r²SCAN+rVV10 gives Cs2 Hg1 Pb1 (space group Cmcm, #63) a volume of 46 Å³ per atom.
r2SCAN gives Ag1 Cu1 F3 (space group P-1, #2) a volume of 12 Å³ per atom.
r2SCAN predicts that Fe3 Ir1 (space group Fm-3m, #225) has a magnetic moment of 2.4 μB per atom.
r2SCAN predicts that Os1 Tl1 Y2 (space group P4/mmm, #123) has a magnetic moment of 0.0 μB per atom.
r²SCAN, quasi-harmonic to first order predicts that BeGeN2 (space group Pna21) has a mean linear thermal expansion at 300 K by r2SCAN of 4.1 10⁻⁶/K, a mean linear thermal expansion from 300 to 1000 K by r2SCAN of 6.4 10⁻⁶/K, a mean Grüneisen parameter at 300 K by r2SCAN of 0.95 and a thermal pressure coefficient at 300 K by r2SCAN of 2.50 MPa/K.
r²SCAN+U gives Mg1 O3 V1 (space group I41/amd, #141) (remark: the magnetic order is undecided) a largest atomic moment of 0.73 μB, a magnetisation of 0.17 T and a lead of parallel spins over the best other order of 0.0 meV per magnetic atom.
r²SCAN+U gives MnCl2 (manganese chloride) (space group P-3m1, #164) a volume of 23 Å³ per atom.
r2SCAN gives As2 Au1 Tb1 (space group Cmce, #64) a volume of 21 Å³ per atom.
PBE predicts that As1 Os1 Se1 (space group P213, #198) has a formation energy of 0.0 eV per atom.
r²SCAN+U+rVV10 predicts that Cl12 Mn3 W2 (space group Cm, #8) has a volume of 25 Å³ per atom.
HSE06 predicts that W3Te2Se4 (space group Cmcm) has a calculated least direct gap of 1.66 eV.
r²SCAN+U predicts that FeTiO3 (iron(II) titanate) (space group P1, #1) has an energy above competing phases of 38 meV/atom.
r2SCAN predicts that AgFeOF2 (space group Imma) has a calculated least direct gap of 1.36 eV.
r²SCAN+rVV10 predicts that Ba2 Bi1 Br5 Sr2 (space group Immm, #71) has a calculated band gap of 1.4 eV.
r2SCAN gives B2 Fe2 V1 (space group P-4m2, #115) (remark: the magnetic order is undecided) a magnetic moment of 0.0 μB per atom.
r²SCAN+rVV10 gives tetragonal bismuth cobaltite (space group P4mm, #99) a volume of 13 Å³ per atom.
HSEsol gives TlAcSe2 (space group Amm2) a calculated band gap of 0.6 eV.
r2SCAN predicts that Co1 Fe1 Ge1 Li1 (space group F-43m, #216) has a formation energy of -0.2 eV per atom.
r2SCAN predicts that F1 Li7 N2 (space group Cmcm, #63) has a volume of 11 Å³ per atom.
r²SCAN+U+rVV10 predicts that KFeSiO4 (space group P63) has a calculated least direct gap of 3.44 eV.
HSE06 gives Rh2TeBr4Cl (space group P-1) a calculated band gap of 1.7 eV.
r2SCAN gives Ca1 Ra1 Sn1 (space group P4/nmm, #129) a density of 5.22 g/cm³ and a cohesive energy of 3.02 eV/atom.
r2SCAN gives Fe1 Ru1 Sb4 (space group P2/m, #10) a magnetic moment of 0.0 μB per atom.
r²SCAN+rVV10 gives BC3 (space group P63/mmc) a magnetic moment of 0.0 μB per atom.
r2SCAN predicts that Be1 Ga2 S4 (space group I-4, #82) has an electron mass in the lightest direction of 0.40 mₑ, an electron mass in the heaviest direction of 1.13 mₑ, a density-of-states mass of the electrons of 0.56 mₑ, an electrons' distance to the next band at their edge of 0.13 eV, an electrons' least distance to the next band, among the states near their edge of 0.12 eV and a hole mass in the lightest direction of 0.77 mₑ.
r²SCAN+rVV10 predicts that As2O3 (arsenic(III) oxide) (space group Fdd2, #43) (gap: HSE06, wavelength: 589, thickness: 500) has a calculated Kane energy of the transition across the least direct gap of 0.19 eV.
r2SCAN predicts that Ba1 O4 Sr1 Ti1 (space group Cmcm, #63) has a density of 4.60 g/cm³, an energy above competing phases of 33 meV/atom and a cohesive energy of 6.12 eV/atom.
HSE06 gives Cs2 Rb1 S4 Ta1 (space group Pnma, #62) a magnetic moment of 0.0 μB per atom.
r²SCAN+U gives LiFeO2 (space group Imma) a magnetic moment of 0.0 μB per atom.
vdW-DF-cx predicts that Au1 Se4 Ta1 Tl2 (space group C2, #5) has an energy above competing phases of 36 meV/atom.
HSE06 predicts that RbBiF6 (rubidium hexafluorobismuthate) (space group R-3, #148) has a volume of 28 Å³ per atom.
r2SCAN predicts that Ag1 F3 Pd1 (space group R-3c, #167) has a formation energy of -1.3 eV per atom.